Computed values

- low-density amorphous InGaZnO₄ (5.53 g/cm³), O atom (bonded to 1 In, 1 Ga and 1 Zn; 3.43 Å from the defect) at interstitial H (charge -1; as H on metal; nearest metals Zn at 1.7 Å, Zn at 1.7 Å, Ga at 3.3 Å, Zn at 3.5 Å and In at 3.7 Å): HSE06 on r²SCAN geometries (remark: such values missed their lab check; a learned potential made the glass; usually not the lowest form at this charge) C_Q(¹⁷O) 5.02 MHz